r²SCAN run on Co4Pt5 (I4/mmm, #139) finished: incompressibility = 242 GPa